First-principles data

crystal & symmetry & system & method & remark & E$_{form}$ [eV atom⁻¹] & experimental value \\
\hline
CdCl$_4$Mn & P2/m & 2D sheet, 1 layer & rev-vdW-DF2 & - & -1.1 & - \\
ordered Ga$_{0.5}$Al$_{0.5}$P & R3m & - & GGA-PBE & doubtful: it includes the strain energy of another functional's geometry & -0.5 & - \\
Hf2SiGeO8 & Immm & - & SevenNet-l3i5 (machine-learned potential) & - & -2.7 & - \\
O$_6$Pb$_2$SnZr & Fm$\bar{3}$m & - & GGA-PBE & - & -1.9 & - \\
Al$_3$N$_4$Y & Cmmm & - & MACE-MPA-0 (machine-learned potential) & - & -1.2 & - \\
ordered Cd$_{0.6}$Hg$_{0.4}$S$_{0.4}$Te$_{0.6}$ & Cm & - & r2SCAN meta-GGA & doubtful: it includes the strain energy of another functional's geometry & -0.4 & - \\
perovskite LaO$_3$Sc & - & - & SevenNet-0 (machine-learned potential) & - & -3.6 & - \\
PbSiZr$_2$ & Pmn2$_1$ & - & DFT-LDA & doubtful: it includes the strain energy of another functional's geometry & -0.5 & - \\
Ba4ZrTiSn2O12 & I4/mmm & - & r2SCAN meta-GGA & - & -3.0 & - \\
BeO$_2$Zn & P3m1 & - & rSCAN & doubtful: it includes the strain energy of another functional's geometry & -2.2 & - \\
WO2Cl2 & Pmc21 & - & DFT-LDA & doubtful: it includes the strain energy of another functional's geometry & -1.9 & WO2Cl2 (Immm): formation enthalpy = -780.3 kJ/mol (298.15 K) \\
Ag$_2$Au & C2/c & - & LAK & doubtful: it includes the strain energy of another functional's geometry & 0.0 & - \\
NbWHf2O8 & Pm & - & r2SCAN+rVV10 & doubtful: it includes the strain energy of another functional's geometry & -3.1 & - \\
ordered Mg$_{0.5}$Cd$_{0.25}$Zn$_{0.25}$O & Amm2 & - & PBE+D3 & doubtful: it includes the strain energy of another functional's geometry & -1.9 & - \\
ordered Rb$_{0.5}$K$_{0.5}$Ag$_4$Te$_{1.5}$Se$_{1.5}$ & Pmm2 & - & MACE-MPA-0 (machine-learned potential) & - & -0.3 & - \\
N$_2$TaV & P$\bar{6}$m2 & - & MACE-MPA-0 (machine-learned potential) & - & -1.0 & - \\